| Compound | Symmetry | expt. | Method | Result |
|---|---|---|---|---|
| SrZrSi2O7 | C2 | - | r²SCAN | elastic stiffness C44 84.8 GPa; elastic stiffness C55 92.8 GPa; elastic stiffness C66 52.5 GPa; elastic stiffness C15 -12.7 GPa; elastic stiffness C25 45.2 GPa; elastic stiffness C35 20.8 GPa |
| AgZn2AlSe4 | I-42m | - | r²SCAN | elastic stiffness C11 83.7 GPa; elastic stiffness C12 52.0 GPa; elastic stiffness C13 53.3 GPa; elastic stiffness C33 81.0 GPa; elastic stiffness C44 32.5 GPa; elastic stiffness C66 33.2 GPa |
| TiRhSn | Cm | - | r²SCAN | elastic stiffness C11 248 GPa; elastic stiffness C12 103 GPa; elastic stiffness C13 105 GPa; elastic stiffness C22 254 GPa; elastic stiffness C23 83.3 GPa; elastic stiffness C33 199 GPa |
| NaYNiWO6 | P21 | - | r2SCAN+U and HSE06 | elastic stiffness C46 -0.5 GPa |
| AgScV2O7 | C2 | - | r²SCAN | elastic stiffness C11 157 GPa; elastic stiffness C12 70.8 GPa; elastic stiffness C13 85.0 GPa; elastic stiffness C22 105 GPa; elastic stiffness C23 82.7 GPa; elastic stiffness C33 158 GPa |
| K3SbTe3 | P2_13 | - | r2SCAN+rVV10 and r2SCAN | elastic stiffness C11 24.9 GPa; elastic stiffness C12 7.4 GPa; elastic stiffness C44 6.9 GPa |
| InAl2Sb3 | Cc | - | r2SCAN+rVV10 and r2SCAN | elastic stiffness C46 -8.2 GPa |
| ordered CdSe0.2S0.8 | R3m | - | r2SCAN+rVV10 and r2SCAN | elastic stiffness C11 87.8 GPa; elastic stiffness C12 50.3 GPa; elastic stiffness C13 45.2 GPa; elastic stiffness C33 93.4 GPa; elastic stiffness C44 13.3 GPa; elastic stiffness C14 -7.3 GPa |
| BiMg2ZrO6 | R3 | - | r2SCAN and HSE06 | elastic stiffness C11 261 GPa; elastic stiffness C12 111 GPa; elastic stiffness C13 78.6 GPa; elastic stiffness C33 191 GPa; elastic stiffness C44 77.0 GPa; elastic stiffness C14 2.2 GPa |
| zinc blende cadmium(II) telluride | - | C11 53.51 GPa (zincblende, 298 K), C12 36.5 GPa (zinc blende), C44 20.4 GPa (cubic) | r2SCAN+rVV10 and r2SCAN | elastic stiffness C11 53.2 GPa; elastic stiffness C12 37.3 GPa; elastic stiffness C44 19.4 GPa |
| Cu2ZnSiSe2S2 | C2 | - | r²SCAN | elastic stiffness C44 46.8 GPa; elastic stiffness C55 31.8 GPa; elastic stiffness C66 47.9 GPa; elastic stiffness C15 -13.2 GPa; elastic stiffness C25 0.3 GPa; elastic stiffness C35 11.0 GPa |
| Ag2MgGeS4 | I-4 | - | r²SCAN | elastic stiffness C11 75.6 GPa; elastic stiffness C12 53.7 GPa; elastic stiffness C13 53.9 GPa; elastic stiffness C33 72.7 GPa; elastic stiffness C44 19.7 GPa; elastic stiffness C66 25.6 GPa |
| GeSiON2 | Cm | - | r²SCAN | elastic stiffness C11 218 GPa; elastic stiffness C12 75.3 GPa; elastic stiffness C13 28.3 GPa; elastic stiffness C22 258 GPa; elastic stiffness C23 47.0 GPa; elastic stiffness C33 297 GPa |
| Cu2ZnSiTe2Se2 | Fmm2 | - | r²SCAN | elastic stiffness C11 103 GPa; elastic stiffness C12 29.2 GPa; elastic stiffness C13 50.9 GPa; elastic stiffness C22 114 GPa; elastic stiffness C23 50.1 GPa; elastic stiffness C33 86.9 GPa |
| Ag2ZnSnTeS3 | Cm | - | r2SCAN+rVV10 and r2SCAN | elastic stiffness C44 21.6 GPa; elastic stiffness C55 17.4 GPa; elastic stiffness C66 7.2 GPa; elastic stiffness C15 -0.6 GPa; elastic stiffness C25 -1.2 GPa; elastic stiffness C35 -0.3 GPa |
| half-Heusler HoNiSb | - | - | r²SCAN | elastic stiffness C11 213 GPa; elastic stiffness C12 47.3 GPa; elastic stiffness C44 55.3 GPa |
| Gd5Y3O12 | I2_12_12_1 | - | r2SCAN and HSE06 | elastic stiffness C11 211 GPa; elastic stiffness C12 110 GPa; elastic stiffness C13 110 GPa; elastic stiffness C22 213 GPa; elastic stiffness C23 110 GPa; elastic stiffness C33 213 GPa |
| ZnBeS2 | Pmn2_1 | - | r²SCAN | elastic stiffness C44 65.6 GPa; elastic stiffness C55 63.0 GPa; elastic stiffness C66 32.6 GPa |
| SrLaMo2O8 | I-4 | - | r2SCAN+U and HSE06 | elastic stiffness C16 21.3 GPa |
| CuGa2AsS2 | I-4m2 | - | r²SCAN | elastic stiffness C11 148 GPa; elastic stiffness C12 31.5 GPa; elastic stiffness C13 61.4 GPa; elastic stiffness C33 113 GPa; elastic stiffness C44 52.7 GPa; elastic stiffness C66 26.2 GPa |
| RhGeS | P2_1 | - | r²SCAN | elastic stiffness C44 76.0 GPa; elastic stiffness C55 77.8 GPa; elastic stiffness C66 89.3 GPa; elastic stiffness C15 12.6 GPa; elastic stiffness C25 -17.2 GPa; elastic stiffness C35 -25.4 GPa |
| Ti3O3N2 | Cm | - | r²SCAN | elastic stiffness C44 120 GPa; elastic stiffness C55 84.3 GPa; elastic stiffness C66 55.2 GPa; elastic stiffness C15 7.7 GPa; elastic stiffness C25 -3.1 GPa; elastic stiffness C35 -3.4 GPa |
| CaO3 | Aea2 | - | r²SCAN | elastic stiffness C44 26.4 GPa; elastic stiffness C55 37.3 GPa; elastic stiffness C66 46.8 GPa |
| Bi2ZnPdO6 | R3 | - | r²SCAN | elastic stiffness C15 7.8 GPa |